crystal  case  method  remark  highest occupied energy level vs. that of the polar Pca2_1 polymorph, aligned on the anions [eV]  anion-aligned conduction band edge, with the polar Pca21 phase's conduction band edge as zero [eV]
ZrO2 + 12.5 at.% Ga (cation basis), orthorhombic Pbca, antipolar, with 3.12% of O sites empty to balance the dopant charge  zero pressure, one Zr28Ga4O62 SQS  HSE06 on r2SCAN+rVV10 geometries  not checked against measurements; the polar phase is strongly distorted  0.02  -0.14
antipolar Pbca-HfO2 with 6.25% of the host cations replaced by carbon  zero pressure, one Hf30C2O64 SQS  HSE06 on r2SCAN+rVV10 geometries  not checked against measurements  -0.05  -0.14
monoclinic P21/c ZrO2 co-doped with In (3.12%) and Ta (3.12%) on the cation sublattice  zero pressure, one Zr30InTaO64 SQS  HSE06 on r2SCAN+rVV10 geometries  not checked against measurements  0.00  -0.13
Al/Si co-doped o-HfO2 (nonpolar Pbcn, 6.25 cation% Al, 3.12 cation% Si, 1.56% of O sites vacant for charge compensation)  zero pressure, one Hf29Al2SiO63 SQS  HSE06 on r2SCAN+rVV10 geometries  not checked against measurements  -0.15  -0.11
Ga,Ta co-doped antipolar orthorhombic Pbca Hf0.5Zr0.5O2 with 6.25% Ga and 6.25% Ta on the cation sites  zero pressure, one Hf14Zr14Ga2Ta2O64 SQS  HSE06 on r2SCAN+rVV10 geometries  not checked against measurements  -0.08  -0.16
Pbcn Hf0.5Zr0.5O2 with Sn on 6.25% of cation sites and uncompensated O vacancies on 3.12% of O sites  zero pressure, one Hf15Zr15Sn2O62 SQS  HSE06 on r2SCAN+rVV10 geometries  not checked against measurements  1.18  0.19
monoclinic (P21/c) ZrO2 with Al on 6.25% of the cation sites, Y on 6.25% of the cation sites and compensating vacancies on 3.12% of the O sites  stress-free, one quasi-random Zr28Al2Y2O62 cell  HSE06 on r2SCAN+rVV10 geometries  not checked against measurements; a more distorted form of the stress-free polar phase is lower  0.04  0.23
non-polar orthorhombic (Pbcn) HfO2 with Ce on 12.5% of the cation sites, with the dopants clustered on neighbouring sites  Hf28Ce4O64 cell at its equilibrium lattice parameters  HSE06 on r2SCAN+rVV10 geometries  not checked against measurements  -0.31  -0.18
m-ZrO2 (space group P21/c) with substitutional Al at 3.12% of cation sites and F at 1.56% of anion sites  zero pressure, one Zr31AlO63F SQS  HSE06 on r2SCAN+rVV10 geometries  not checked against measurements  0.05  -0.29
monoclinic (P21/c) ZrO2 with Sn on 6.25% of the cation sites and uncompensated vacancies on 1.56% of the O sites  stress-free, one quasi-random Zr30Sn2O63 cell  HSE06 on r2SCAN+rVV10 geometries  not checked against measurements  0.11  0.08
antipolar orthorhombic (Pbca) HfO2 with In on 3.12% of the cation sites and Ta on 3.12% of the cation sites  stress-free, one quasi-random Hf30InTaO64 cell  HSE06 on r2SCAN+rVV10 geometries  not checked against measurements  -0.12  -0.06
P21/c-phase HfO2 with 3.12% of cation sites Al, 3.12% of cation sites Sc and 1.56% of O sites vacant to compensate charge  zero pressure, one Hf30AlScO63 SQS  HSE06 on r2SCAN+rVV10 geometries  not checked against measurements  0.03  0.14